First-principles data

With r2SCAN-D4//ωB97X-D3(BJ), we obtain for electron-impact cracking of W(C2H4)(CO)4 gas to W(C2H4)(CO)3⁺ + CO + 2e⁻ (remark: not checked against measurements) a thermochemical threshold energy at 0 K of 9.91 eV. Calculations on the gas-phase dissociative ionization e⁻ + Te(NMe2)(OH) → Te(NMe2)⁺ + OH + 2 e⁻ with B2GP-PLYP-D3(BJ)//ωB97X-D3(BJ) (remark: not checked against measurements) yield a thermochemical threshold energy at 0 K of 10.08 eV. Calculations on the Mo(CH2CHCHCH2)3 adsorbate on Mo(110) with detailed balance with unit sticking on RPBE//rev-vdW-DF2 (remark: the same calculation in rev-vdW-DF2 missed its lab check on binding energies; some starts fell apart, so it may be short-lived) yield a log10 of the desorption rate constant in s⁻¹ (200 °C) of -16.6, a log10 of the desorption rate constant in s⁻¹ (300 °C) of -10.4 and a log10 of the desorption rate constant in s⁻¹ (400 °C) of -6.1. Calculations on Si (Fd-3m) with Bi on 1.56% of the Si sites (7.7×10²⁰ cm⁻³) (periodic array of neutral dopants, at the undoped r2SCAN lattice, no spin-orbit coupling) with TASK on r2SCAN geometries (remark: not checked against measurements) yield a number of free electrons per dopant of 1. With B3LYP-D4/C-PCM with 12 explicit outer waters, we obtain for aqueous [Cr(OH)(H2O)4]⁺ (square pyramidal, quintet) a mean bond length from Cr to hydroxide of 1.998 Å, a mean bond length from Cr to water of 2.173 Å, a mean number of hydrogen bonds donated to the outer waters of 8 and a mean number of hydrogen bonds accepted from the outer waters of 3.5. With r2SCAN+rVV10, we obtain for the reaction H* + H* → H2(g) (recombinative desorption) at the two atoms of one dimer (Si-H and Si-H) on otherwise clean Si0.5Ge0.5(001) 2×1 surface (A = 2.46 nm² per surface cell) (remark: this method missed its lab check on barriers; one random arrangement of the alloy) an activation barrier of 2.47 eV and a reverse barrier (from the adsorbed products) of 0.49 eV. With transition-state theory on r2SCAN+rVV10, we obtain for the reaction N-H* + Hf(MeCp)2Me2 → N-Hf(MeCp)2Me* + CH4 (Hf(MeCp)2Me2 = dimethylbis(methylcyclopentadienyl)hafnium) at a full inhibitor layer of acetic acid (bound by AcOH + NH2* → C2H3O2* + NH3; 4.3 per nm²) on amorphous Si3N4, surface groups: 4.3 NH2/nm² + 4.3 NH/nm² (lateral cell area 1.16 nm², under 10 Pa of gas) (remark: not checked against measurements; its edge-sharing tetrahedra may be unusually reactive; one patch of a glass that a learned potential made; the slab has a lower form; with estimated vibrations) a log10 of the prefactor of the reaction from the adsorbed state in s⁻¹ (250 °C) of 11.3 and a log10 of the rate constant of the reaction from the adsorbed state in s⁻¹ (250 °C) of -12.9. With r2SCAN meta-GGA, we obtain for wurtzite Zn0.67Mg0.33O with Zr on 4.17% of the cation sites and compensating vacancies on 4.17% of the cation sites (stress-free, one quasi-random Zn28Mg16Zr2O48 cell) (remark: not checked against measurements) a static permittivity perpendicular to c (at fixed strain) of 7.35 and a static permittivity along c (at fixed strain) of 11.13.